Computed values

Formula; Symmetry; Case; Theory; Computed energy gap [eV]
Sr3N2; C2/m; +1.5% uniaxial strain along [100]; DFT-HSE06; 1.45
YCoAl4; #63; -; DFT-r2SCAN; 0.00